First-principles data

crystal & symmetry & system & functional & remark & result & expt. \\
\hline
OPb$_2$S & R-3m & - & GGA-PBEsol & - & atomic volume 21.1 Å^3/atom & - \\
S$_2$Ta & - & isolated sheet, in-plane ε$_{xx}$ = ε$_{yy}$ = +3% & PET-MAD-S 1.6 (machine-learned potential) & without LO-TO splitting & top zone-centre optical mode 347 cm^-1 & - \\
h-BN & - & +1.12% shear, axes [11-20] and [1-100] & GFN1-xTB (tight binding) & doubtful & direction-averaged hole mass m$_h$ (harmonic mean) 1.251 m₀ & - \\
AlB3N2P2 & - & sheet, -1.5% biaxial strain in its plane & GGA-PBEsol & - & average nearest-neighbor distance 1.604 Å; separation of the outermost nuclei along the surface normal 3.501 Å; min. B–1NN distance 1.393 Å; longest B–neighbour distance in the first coordination sphere 1.668 Å & - \\
rock-salt PbSe & Fm-3m & - & r2SCAN+rVV10 & - & calculated band gap 0.56 eV & band gap = 0.28 eV (cubic) \\
Cd$_2$SeTe & P3m1 & - & PBEsol+D3 & - & formation energy -0.42 eV/atom & - \\
Ba$_3$Hf$_2$O$_9$Zr & P4/mmm & +1.5% strain applied along the [001] axis & PET-MAD-S 1.6+D3(BJ) (machine-learned potential) & - & total energy per atom referenced to zero strain 2.933 meV/atom; uniaxial tensile stress (negative in compression) 4.225 GPa & - \\
Br$_8$SbV & P2 & - & GW (G₀W₀@PBE) & doubtful: the step to a band edge, which was taken from another method's bands, may not hold here & calculated band gap 1.18 eV & - \\